Calculated properties

With DD-RSH-CAM, we obtain for Cu incorporated on the Al sublattice in Al3GaP4 (space group P-43m) (ordered phase of the alloy) (remark: this method missed its lab check on levels) a luminescence band width at 300 K for capture of an electron by the defect with charge -1 of 0.23 eV.
With HSE06, we obtain for Ir incorporated on the Al sublattice in AlGa3P4 (space group P-43m) (ordered phase of the alloy) (remark: a lower state may be missing; a charge may not be stable) a luminescence band width at 300 K for capture of an electron by the defect with charge +1 of 0.26 eV.
With HSE06, we obtain for Pt incorporated on the Zn sublattice in Zn3MgSe4 (space group P-43m) (ordered phase of the alloy) a PL band width W(300 K) for hole capture by the -1 state of 0.48 eV.
Calculations on Mo on Ta's site in Aurivillius-phase SrBi2Ta2O9 (space group Cmc21) with DD-RSH-CAM yield a PL band width W(300 K) for hole capture by the 0 state of 0.76 eV.